ZnSiO3 (zinc metasilicate) in Pnc2, (010) face, 14.4 Å film; r2SCAN; VBM depth below vacuum: 7.0 eV